Calculated properties

Si vacancy with 3 N in place of 3 C beside it near the interface of nitrided SiO2 on the polar faces of 4H-SiC, 3.2 Å deep on the 4H-SiC side of interface 1, nitrided SiO₂/Si-face 4H-SiC(0001) | HSE06 (remark: one site in one model) | net spin magnetic moment in charge state 0 1 μ_B | Hirshfeld spin population of the most spin-polarized atom, C, charge state 0 0.61 μ_B